Computed values

Q: What does r2SCAN + one-dimensional multiphonon theory with HSE06 coupling give for the vacancy–magnesium complex (VO–MgZn) in wurtzite zinc(II) oxide (net spin 1 μB at charge +1 and 0 μB at charge 0) (remark: one charge is never the lowest (negative U); the pair isn't bound at some charges; from an extrapolated curve; other routes probably dominate; such values missed their lab check badly, and real capture can be far faster)?
A: The σp (direct multiphonon, 300 K, q = 0) is 6.2e-19 cm².

Task: estimate the RPBE on rescaled r2SCAN geometries result for interstitial argon (Ar_i) in AuAl2 (purple gold) [Fm-3m, No. 225] (under 1 bar of Ar, if no compound forms) (remark: not checked against measurements).
Answer: log₁₀ ceq (dissolved Ar atoms per host atom, T = 100 °C) -91.9, log₁₀ ceq (dissolved Ar atoms per host atom, T = 400 °C) -54.0 and log₁₀ ceq (dissolved Ar atoms per host atom, T = 800 °C) -36.2